First-principles data

orthorhombic Sc3AsN (Cmcm, No. 63); DFT-r2SCAN; absorption of a small sphere in water (400 to 700 nm) 13 μm²/μm³; absorption of a small sphere in water (700 to 1350 nm) 8.4 μm²/μm³
rhombohedral V(OH)Cl (R3m, No. 160); r2SCAN+U+rVV10; mean Bader charge (V) 1.50 e; mean Bader charge (O) -1.33 e; mean Bader charge (H) 0.59 e; mean Bader charge (Cl) -0.75 e
monoclinic MnTaS4 (P2/m, No. 10); r2SCAN+rVV10; field gradient Vzz (Mn) 2.69 ×10²¹ V/m²; field gradient's asymmetry (Mn) 0.05; quadrupole coupling size (Mn) 21.4 MHz; highest NQR line (Mn) 6.43 MHz; field gradient Vzz (Ta) 14.9 ×10²¹ V/m²; field gradient's asymmetry (Ta) 0.85
Ni2PdZn4 (I4/mmm); DFT-r2SCAN; field gradient Vzz (Ni) -1.25 ×10²¹ V/m²; field gradient's asymmetry (Ni) 0.28; quadrupole coupling size (Ni) 4.88 MHz; highest NQR line (Ni) 2.47 MHz; field gradient Vzz (Pd) 7.53 ×10²¹ V/m²; field gradient's asymmetry (Pd) 0.00
Tl2Hg2ZrI6 (C2/m); r2SCAN+rVV10; mean Bader basin volume (Tl) 33.1 Å³; mean Bader basin volume (Hg) 40.4 Å³; mean Bader basin volume (Zr) 14.4 Å³; mean Bader basin volume (I) 45.6 Å³
monoclinic AgPuTeSe (C2/m, No. 12); r2SCAN+rVV10; energy above hull 54 meV/atom; cohesive energy 4.10 eV/atom; density 8.44 g/cm³; formation energy with spin-orbit coupling -1.048 eV/atom
monoclinic Li3HoEr2Se6 (C2/m, No. 12); DFT-r2SCAN; nearest neighbours (Er–Se) 2.83 Å; nearest neighbours (Li–Se) 2.83 Å; nearest neighbours (Ho–Se) 2.84 Å
tetragonal BaLa2ZnS5 (I4/mcm, No. 140); DFT-r2SCAN; gap slope with pressure -27.4 meV/GPa; calculated gap slope with log volume 1.72 eV; calculated least direct gap slope with log volume 1.72 eV; hydrostatic bulk modulus 62.9 GPa